Formula  Symmetry  System  Method  Remark  Result
first intermediate in the aqueous cleavage of the Sn-O bond of SnF3-OSi(OH)3 (a cluster model of a silicate of Sn) by H3PO4  -  3 further explicit waters, etchant at 1 mol/L, a path on which the metal first binds the new group; at this point: with the bond whole and a new group other than water on the metal  B3LYP-D4/C-PCM  -  Sn(central)–O(leaving) bond length 2.003 angstrom
single Zn atom adsorbed on monolayer 1T-PtS2  -  -  transition-state theory on r2SCAN+rVV10  this method missed its lab check on barriers; only a scale, as the barrier is under 3 kT  per-path rate constant for hopping in the lowest-barrier direction at 400 °C 7.2e+11 s⁻¹
W(110) + adatom  -  reaction W* + 3 CO(g) → W(CO)3(g) at the added W atom (originally bonded to 4 W), 1.77 nm² cell  r2SCAN+rVV10  not checked against measurements  energy change of the overall reaction per etched atom 0.17 eV
diamond cubic elemental silicon  -  substitutional Pt atom neighboring a substitutional Te atom (Pt_Si–Te_Si), charge +1, spin 1/2, about Cs symmetry, nucleus: Si with 3 Si at 2.32 to 2.36 Å and 1 Pt at 2.33 Å, 2.33 Å from the atom with the most spin  DFT-HSE06  -  local spin population from Voronoi analysis 0.203 electrons; s contribution to the site's PAW-sphere spin magnetisation 0.011 electrons; PAW-sphere p spin population of the atom 0.074 electrons; atomic d spin population ρd (PAW sphere) 0.001 electrons
tetragonal (P42/nmc) HfO2 with uncompensated vacancies on 3.12% of the O sites  -  clamped to the polar phase's (111) plane at +2% biaxial strain, in its own lowest orientation, Hf32O62 cell  DFT-r2SCAN  the same calculation in r2SCAN+rVV10 missed its lab check; the tetragonal cell is distorted, and is tetragonal only on average  relative energy (polar Pca2_1 film = 0) 43.4 meV per formula unit
Zn-on-Al substitutional defect near the amorphous Al2O3/amorphous InGa3Zn2O8 heterointerface  -  0.7 Å into the amorphous Al2O3 from interface 1, at a site bonded to 6 O  DFT-HSE06  one site in one model; this method missed its lab check  isotropic hyperfine coupling constant A_iso of the 17O nucleus with the most spin density, charge state 0 -40.1 MHz
a-GaZnO (Ga:Zn = 1:2)  -  Ga atom (bonded to 5 O; 3.88 Å from the defect) at interstitial H (charge +1; as a hydroxyl; nearest metals Ga at 2.4 Å, Zn at 2.4 Å, Zn at 2.5 Å, Zn at 2.9 Å and Zn at 3.0 Å)  DFT-r2SCAN  such values missed their lab check; a learned potential made the glass; includes a lasting rearrangement of the glass  C_Q(⁷¹Ga) 27.5 MHz; ηQ 0.47
freestanding (110)-oriented rutile TiO2 (P42/mnm) film 4 cation layers thick  -  2×1 cell, with 1 × (3 O replaced by 2 N) on each face per 38 Å² cell  r2SCAN+rVV10  not checked against measurements  average surface M–N_3c bond length 1.90 angstrom; average q_Bader of surface N bound to 3 cations -1.26 e; average surface M–O_2c bond length 1.82 angstrom; average q_Bader of surface O bound to 2 cations -1.04 e; average surface M–O_3c bond length 1.98 angstrom; average q_Bader of surface O bound to 3 cations -1.25 e
gas-phase reaction MoF5 + HCOOH → Mo(HCOO)F4 + HF  -  -  transition-state theory with Eckart tunneling on CCSD(T)//ωB97X-D3(BJ)  the same calculation in ωB97M-V missed its lab check on rates; a lower saddle may exist; overstated, as the saddle lies below the reactants; its basis overbinds saddles with such heavy atoms, so the barrier is probably too low  log10 of the bimolecular rate constant in cm³/(molecule·s) at 100 °C (high-pressure limit) -12.3; log10 of the bimolecular rate constant in cm³/(molecule·s) at 200 °C (high-pressure limit) -12.7; log10 of the bimolecular rate constant in cm³/(molecule·s) at 300 °C (high-pressure limit) -13.0; log10 of the bimolecular rate constant in cm³/(molecule·s) at 400 °C (high-pressure limit) -13.1
rutile germanium(IV) oxide  P4_2/mnm  Cu-on-Ge substitution (Cu_Ge), net spin 4 μB at charge +1 and 3 μB at charge 0  HISS  such barriers missed their lab check, and real ones can be far lower  nonradiative electron capture barrier in the Marcus approximation, charge state +1 before capture 1.85 eV; classical activation energy for hole capture at charge 0, from the CC diagram 0.08 eV; Marcus barrier height for hole trapping at the defect with charge 0 0.07 eV
a shorted capacitor of polar (Pca21) HfO2 (001) between Ti-ended TiN(111) electrodes  -  8 cation planes thick, rock-salt TiN strained to fit the film, abrupt single-domain model, polarization counted from cubic fluorite, with 1/2 O removed for each outermost cation at its top interface, polarized toward the top interface  r2SCAN+rVV10  not checked against measurements; includes any change in the interface's reconstruction  energy relative to the stoichiometric interface (O2 reference at 0 K, uncorrected) 5.71 eV per O removed
Ga-on-Hf substitutional defect near the amorphous HfO2/amorphous InGa3Zn2O8 heterointerface  -  5.8 Å into the amorphous HfO2 from interface 2, at a site bonded to 7 O  DFT-HSE06  one site in one model; includes a wider rearrangement of the stack; involves a charge at which the stack's own anions bond to each other; this method missed its lab check; includes rebonding  ΔQ between the relaxed geometries of charge states +1 and -1 16.9 amu^½ Å
hexagonal InP (indium monophosphide)  P6_3mc  wurtzite structure, in shear on (0001) along [2-1-10], other stresses relaxed  DFT-PBEsol  -  τ_true at shear strain γ = 1.4% 0.37 GPa; τ_true at shear strain γ = 3.5% 0.92 GPa; τ_true at shear strain γ = 7% 1.81 GPa; τ_true at shear strain γ = 10.5% 2.64 GPa; τ_true at shear strain γ = 14% 3.38 GPa; τ_true at shear strain γ = 17.5% 4.01 GPa
H2O on Ir(100)  -  -  rev-vdW-DF2  this method missed its lab check on binding energies  G_ads (harmonic), 10 Pa, 200 °C 0.49 eV; G_ads (harmonic), 10 Pa, 300 °C 0.69 eV; G_ads (harmonic), 10 Pa, 400 °C 0.90 eV
orthorhombic HfO2 (hafnium(IV) oxide)  Pca2_1  C-on-O substitution neighboring a Mg-on-Hf substitution (C_O–Mg_Hf), charge +4, at a 4-fold site of O, C1 symmetry, local vibrational mode: the 3rd highest of 4, mostly of atoms other than the defect's C and Mg  HSE06 at r2SCAN's lattice  its lab check passed, but had no case like this  ν_harm 1111 cm-1
a-InGaO (In:Ga = 3:1)  -  Ga atom (bonded to 4 O at 1.85 to 1.89 Å), defect-free, quenched sample 7  HSE06 on r2SCAN geometries  such values missed their lab check; a learned potential made the glass  C_Q(⁷¹Ga) -10.0 MHz
clean (0001) surface of cobalt  -  surface Co atom (bonded to 9 Co, and to Br of the adsorbate; 0.1 Å above the adsorbate-free surface's top heavy atom; one of 6 alike) beside reacted Br2 (split into 2 × Br (on Co)), coverage 1.19 per nm²  r2SCAN ΔSCF on r2SCAN+rVV10 geometries  other products may be lower; about the mean of a spin-split line  Co 2p3/2 BE shift from the substrate signal -0.15 eV; Co 2p3/2 BE shift from the substrate line (initial-state part only) -0.19 eV; final-state contribution to the Co 2p3/2 core-level shift relative to the substrate peak 0.04 eV
β-Si3N4(0001) with 6.0 NH2 and 6.0 NH per nm²  -  band of the C-C stretch of CH3 bonded to C (mixed with the N-C stretch of CH3 bonded to N; one mode per cell) at the reacting site after the step N-Hf(NH2)(NEtMe)2* + NH3 → N-Hf(NH2)2(NEtMe)* + HNEtMe (earlier: Hf(NEtMe)4 binds at N-H and loses NEtMe as HNEtMe, then NH3 replaces the grafted group's NEtMe with NH2, releasing HNEtMe), 1.5 nm² cell  DFT-PBEsol  such values missed their lab check in r2SCAN+rVV10; the product may have lower forms  ν̃_harm 1037 cm-1
amorphous WO3 network  -  reaction W-O + HBr → W-Br + H-O of one molecule with one W-O bond, at one 1.91 Å bond picked as typical, with the attacked W bonded to 5 O, and the leaving O to 2 W at an angle of 108° to the bond  rev-vdW-DF2 on r2SCAN+rVV10 geometries  the same calculation in r2SCAN+rVV10 missed its lab check on reaction energies; a learned potential made the glass; its cells are open ones, with large voids; the search is unsure in glasses with a metal; the attacked bond doesn't fully break  ΔrE relative to the infinitely separated molecule and glass, negative if exoergic -0.33 eV
interstitial H near the Si3N4/GaN(1-100) interface  -  0.0 Å into the GaN from interface 2, bonded to 1 N at charge +1, bonded to 1 Si at charge -1, Fermi level at the VBM of GaN, against H2 molecules  DFT-r2SCAN  one site in one model; the defect moves or rebonds away from this site; the H stays a proton, with its electrons on the stack's own atoms; not checked against measurements  formation energy (q = 0) 1.43 eV
2×2 Al adatom structure of clean AlN(000-1)  -  reaction PH3(g) → PH2* + H* (dissociative adsorption; PH2 goes to the Al adatom and H to the N rest atom) at an adatom and the nearest rest atom (bare Al and bare N), 1.00 nm² cell  r2SCAN+rVV10  this method missed its lab check on barriers; no saddle was found; the barrier from the intact adsorbed state is unknown  barrier height with respect to the start of the path 0.00 eV
reaction Si2Cl6* → SiCl2SiCl3* + Cl* on Si-terminated NbSi2(10-12) precovered with 7.8 Cl per nm²  -  1.53 nm² cell  harmonic transition-state theory on optB88-vdW//rev-vdW-DF2  the same calculation in rev-vdW-DF2 missed its lab check on clean surfaces' barriers; the surface itself rearranges; the layer rearranges into a lower form than its reference; counts from the reactant's rearranged layer; only an estimate, as no saddle converged; may be too fast, as any rise to the separated fragments isn't counted  log10(kf/s⁻¹) at 200 °C -12.2; log10(kf/s⁻¹) at 300 °C -8.0; log10(kf/s⁻¹) at 400 °C -5.1
vacant O site near the interface of the ZrO2/SiO2 stack on the (001) face of Si  -  4.7 Å into the amorphous ZrO2 from interface 3, the second interface of SiO2 with ZrO2, at a site bonded to 3 Zr, Fermi level at the VBM of Si, against O2 molecules  HISS  one site in one model; not converged with the cell's size; not checked against measurements  formation energy (q = -1) 8.25 eV
gas-phase protolysis Ir(acac)(cod) + H2O2 → Ir(OOH)(cod) + Hacac  -  Hacac: acetylacetone (enol), acac: acetylacetonate, cod: 1,5-cyclooctadiene  transition-state theory with Eckart tunneling on ωB97M-V//ωB97X-D3(BJ)  this method missed its lab check on rates; in ωB97M-V at 300 °C it's limited by the products' separation, so only an upper bound; a species has a lower, rearranged form; a species is a high-lying singlet, not what would really form  log10 of the bimolecular rate constant in cm³/(molecule·s) at 100 °C (high-pressure limit) -23.8; log10 of the bimolecular rate constant in cm³/(molecule·s) at 200 °C (high-pressure limit) -20.4; log10 of the bimolecular rate constant in cm³/(molecule·s) at 300 °C (high-pressure limit) -18.5; log10 of the bimolecular rate constant in cm³/(molecule·s) at 400 °C (high-pressure limit) -17.6
gas-phase reaction GeMe3(OAc) → GeMe3 + OAc  -  -  a collision-limit estimate on ωB97M-V//PBE0-D3(BJ)  not checked against measurements  log10 k∞ (s⁻¹), upper bound, 200 °C -29.1
tetragonal WSi2 (tungsten silicide)  I4/mmm  free-standing (110) slab, 4.09 nm thick,, 18 atomic layers, 300 K, current along [1-1-1], by projection on atomic spheres  DFT-r2SCAN  -  percentage of ballistic conductance due to states more than 75% localized within 5 Å of the surface 44 %
SiH3SiH2 adsorbed on Ru/Si-terminated CsCl-type RuSi(110) precovered with 8.2 Si per nm²  -  0.97 nm² cell  rev-vdW-DF2  the surface itself rearranges; an adsorbed state may be short-lived  shortest Si-Si bond length at the adsorbate/surface interface 2.34 angstrom; max. Si-H bond length (adsorbate) 1.50 angstrom; adsorbate Si–Si bond length 2.35 angstrom
AlCl3 adsorbed on the mixed aluminum/nickel-terminated (110) face of NiAl already covered with 3.2 PF3 species per square nanometer  -  0.94 nm² cell  rev-vdW-DF2  -  nearest-neighbour Al_ads–Ni_surf distance 2.33 angstrom; shortest Al-Al bond length at the adsorbate/surface interface 3.07 angstrom; nearest-neighbour Cl_ads–Al_surf distance 2.48 angstrom; max. Al-Cl bond length (adsorbate) 2.26 angstrom
clean m-ZrO2(-111)  -  O atom (bonded to O and 2 Zr of the surface) of adsorbed atomic O, coverage 0.75 per nm²  HSE06 ΔSCF on r2SCAN+rVV10 geometries  not checked against measurements; less sure, as electrons probably drifted into a level that the hole pulls down  O 1s chemical shift referenced to the oxygen atom bonded to 2 H in the free H2O molecule -2.20 eV
Ru/o-Hf0.5Zr0.5O2/Ru stack in short circuit ((111)-oriented Pca2_1 film, (0001)-oriented metal)  -  6 cation planes thick, ordered alloy, hcp Ru strained to fit the film, abrupt single-domain model, polarization counted from cubic fluorite, with Ta in place of the metal of the electrode's first plane at its top interface, polarized toward the top interface  TASK on r2SCAN+rVV10 geometries  not checked against measurements; the film became distorted at an interface  out-of-plane electric field in the film (negative when opposite to the polarization) -4.1 MV/cm
bare InSb(110) surface  -  reaction Ga(CH3)3(g) → Ga(CH3)2* + CH3* (dissociative adsorption; Ga(CH3)2 goes to the Sb atom and CH3 to the In atom) at two bonded surface atoms (bare In and bare Sb), 1.80 nm² cell  rev-vdW-DF2//r2SCAN+rVV10  not checked against measurements  adsorption energy of the reactant before it reacts (negative values mean binding) -0.51 eV; energy of the product relative to the separated reactants -0.71 eV
amorphous In-Ga oxide (In:Ga = 1:2)  -  Ga atom (neighbours O at 1.83, 1.88 and 1.91 Å; H at 1.52 Å; nearest metal Ga at 3.09 Å; 1.52 Å from the defect) at interstitial H (charge -1; as H on metal; nearest metals Ga at 1.5 Å, Ga at 2.8 Å, Ga at 3.0 Å, Ga at 3.3 Å and In at 3.4 Å)  HSE06 on r2SCAN geometries  such values missed their lab check; a learned potential made the glass; usually not the lowest form at this charge  C_Q(⁷¹Ga) -36.3 MHz; ηQ 0.54